Computed values

lithium cobalt carbide Li₃CoC₄ (Immm)
functional: SevenNet-0 (machine-learned potential)
ΔHf: 0.06 eV/atom

TlRbSn2O3 (R-3m)
functional: rSCAN
remark: doubtful: it includes the strain energy of another functional's geometry
ΔHf: -1.30 eV/atom

InScCl6 (C2)
functional: r2SCAN+D3(BJ)
ΔHf: -1.94 eV/atom

CH₄N₂Se (P2₁2₁2)
functional: TASK
remark: doubtful
hole effective mass mh* harmonically averaged over directions: 1.698 m_0

Cd2Zn3S4Te (R3m)
functional: HSE
calculated lowest direct bandgap: 0.475 eV
optical transition energy (median): 6.208 eV

CaLaAu₂Pb₂ intermetallic (P3̄m1)
functional: MACE-MPA-0 (machine-learned potential)
volume: 26.2 Å^3/atom

bismuth telluride Bi₈Te₃ (R3̄m)
functional: mBEEF
volume: 34.5 Å^3/atom

chromium indium telluride CrInTe₄ (P2/m)
functional: vdW-DF-cx
net magnetization: 0.00 μB per atom

W₇Co₆ intermetallic (R3̄m), -2.4% (101̄0) biaxial strain
functional: HSE
density of states within about 0.4 eV of the Fermi energy: 0.468 states/eV per atom

bismuth copper oxide BiCuO₂ (R3̄m)
functional: r²SCAN
c13: 97.03 GPa
c33: 205.7 GPa
c44: 8.71 GPa
VRH Poisson's ratio: 0.412
polycrystalline longitudinal sound velocity: 4.313 km/s
S-wave velocity of the polycrystalline material: 1.669 km/s

YGaCu₂O₂Se₂ (P4mm)
functional: WC
remark: doubtful: it includes the strain energy of another functional's geometry
ΔHf: -1.32 eV/atom

Ba₅Mg intermetallic (P6̄2m)
functional: r2SCAN+SOC
density of states within about 0.2 eV of the Fermi energy: 1.312 states/eV per atom
energy per atom referenced to the C2/m structure: 52.37 meV per atom

PdIn intermetallic (Cmcm)
functional: GGA-PBEsol
remark: doubtful
⟨vF⟩: 9.127 10⁵ m/s

WMoIrCu (Pmm2)
functional: DFT-LDA
calculated VBM–CBM gap: 0.00 eV

SrLiSeF (P4/nmm)
functional: PET-MAD-S 1.6 (machine-learned potential)
compression modulus: 45 GPa

Hf2ZrS3Te3 (P3m1)
functional: HSE
remark: doubtful: it includes the strain energy of another functional's geometry
ΔHf: -1.35 eV/atom